Computed values

r2SCAN+rVV10//rev-vdW-DF2 run on SiH3 adsorbed on Ru/Si-terminated CsCl-type RuSi(110) precovered with 3.1 PF3 per nm², periodic surface cell of 0.97 square nanometres (remark: the same calculation in rev-vdW-DF2 missed its lab check on clean surfaces) finished: formation energy referenced to gas-phase SiH4 and H2 = -1.29 eV, ΔE_ads relative to the clean surface (positive = weaker adsorption) = 0.16 eV
HSE06 on r2SCAN geometries run on Sb-doped InAs (F-43m, 5.6×10²⁰ cm⁻³, 3.12% of As sites substituted), neutral dopant repeated periodically, cell clamped at the dopant-free r2SCAN+rVV10 lattice, SO coupling ignored (remark: this method missed its lab check) finished: computed shift in bandgap energy from the undoped to the doped crystal (host-like band edges) = 0.011 eV
HSE06 on r2SCAN geometries run on glassy In2O3, In atom (bonded to 5 O; to 4 O without the defect; 2.64 Å from the defect) at interstitial H (charge +1; as a hydroxyl; nearest metals In at 2.6 Å, In at 2.7 Å, In at 3.1 Å, In at 3.3 Å and In at 3.4 Å) (remark: such values missed their lab check, which had only other elements; a learned potential made the glass; includes a lasting rearrangement of the glass) finished: ¹¹⁵In quadrupolar coupling constant C_Q = -275 MHz
r2SCAN+rVV10 run on bilayer of BiTeBr (Te-Bi-Br from the bottom) on BiTeBr (Br-Bi-Te from the bottom) in AcB CbA stacking, sites labeled bottom to top, uppercase for anions and lowercase for cations (remark: not checked against measurements) finished: VBM at Γ relative to the vacuum level above = -6.402 eV, layer-resolved VBM weight (layer 1, numbered bottom to top) = 50 %, layer-resolved VBM weight (layer 2, numbered bottom to top) = 50 %, vacuum-aligned CBM at the Gamma point (top-side vacuum reference) = -4.832 eV, layer 1 character of the conduction-band minimum (bottom layer = 1) = 50 %, layer 2 character of the conduction-band minimum (bottom layer = 1) = 50 %
LAK on r2SCAN geometries run on non-crystalline In-Zn oxide of metal composition In:Zn = 2:1, In atom (bonded to 6 O at 2.07 to 2.46 Å), non-defective cell, melt-quench realization 7 (remark: such values missed their lab check, which had only other elements; a learned potential made the glass; the sign means little, as η is near 1) finished: ¹¹⁵In quadrupolar coupling constant C_Q = -296 MHz
binary-encounter-Bethe (BEB) theory on G0W0 levels//ωB97X-D3(BJ) run on gaseous Cu(OAc), name: (acetato)copper (remark: not checked against measurements) finished: Maxwell-averaged electron ionisation rate coefficient ⟨σv⟩ at Te = 2 eV = 2.5e-16 m³/s, Maxwell-averaged electron ionisation rate coefficient ⟨σv⟩ at Te = 3 eV = 2e-15 m³/s, Maxwell-averaged electron ionisation rate coefficient ⟨σv⟩ at Te = 5 eV = 1.3e-14 m³/s, Maxwell-averaged electron ionisation rate coefficient ⟨σv⟩ at Te = 10 eV = 7.2e-14 m³/s
DFT (r2SCAN) run on interstitial H near the Al2O3–InAs(001) interface (In-terminated InAs), 4.5 Å into the amorphous Al2O3 from interface 2, the lower cation-terminated (001) face of InAs against Al2O3, bonded to 1 O at charge +1, bonded to 2 Al at charge -1 (remark: one site in one model; one charge is only metastable; includes a wider rearrangement of the stack; not converged with the cell's size; its depth differs with its charge; the same calculation in HSE06 missed its lab check) finished: Et − Ev (+1/-1), InAs = 1.58 eV
DD-PBE0 on r2SCAN geometries run on interstitial Co in amorphous Zn2SiO4, averaged over the lowest-energy site in each cell (remark: not checked against measurements; a learned potential made the glass) finished: (+3/+2) charge transition level above the VBM = 1.10 eV
r2SCAN + T-matrix run on 4H-silicon carbide, F interstitial, 4H phase, in the +1 charge state (remark: not checked against measurements; the defect's scattering is probably a little low; a charged defect's resonance can depend on the cell's size; rough, as an atom is too loosely held to be harmonic) finished: first (lowest) phonon-scattering resonance frequency, from phase shifts, whether sharp or broad = 2.0 THz
r2SCAN molecular dynamics run on GaP (gallium(III) phosphide) [F-43m, cubic], P recoil, single 17.2 eV recoil along [0.17 -1 0.01] in a 144-atom cell at 0 K, 4-fold Ga coordination, launched 48° from the vector to a bonded neighbour, initial line of flight passing 1.6 Å from the Ga atom 4.2 Å ahead finished: time of maximum potential energy = 172.8 fs, displacement of the primary knock-on atom from its lattice site at maximum potential energy = 5.92 angstrom, closest approach between any two gallium atoms in the cell = 2.52 angstrom, minimum Ga–P pair separation r_min attained in the simulation box = 1.85 angstrom, closest approach between any two phosphorus atoms in the cell = 1.81 angstrom
transition-state theory with Eckart tunneling on ωB97M-V//ωB97X-D3(BJ) run on gas-phase reaction Si(CH3)4 + N2H4 → Si(CH3)3(NHNH2) + CH4 (remark: this method missed its lab check on rates) finished: log10(k∞/cm³ molecule⁻¹ s⁻¹) at 100 °C = -43.0, log10(k∞/cm³ molecule⁻¹ s⁻¹) at 200 °C = -36.8, log10(k∞/cm³ molecule⁻¹ s⁻¹) at 300 °C = -32.7, log10(k∞/cm³ molecule⁻¹ s⁻¹) at 400 °C = -29.8
LAK on r2SCAN geometries run on non-crystalline Ga-Zn oxide of metal composition Ga:Zn = 1:1, Ga atom (bonded to 6 O; 3.93 Å from the defect) at an O vacancy with one H 2.5 Å away (charge -1; as H on metal; the missing O was bonded to 1 Ga and 2 Zn; the metals nearest to the vacant site are Ga at 1.6 Å, Zn at 1.7 Å, Zn at 2.2 Å, Ga at 2.9 Å and Ga at 3.3 Å) (remark: such values missed their lab check; a learned potential made the glass; metals trap two of the electrons) finished: ⁷¹Ga quadrupolar coupling constant C_Q = 14.5 MHz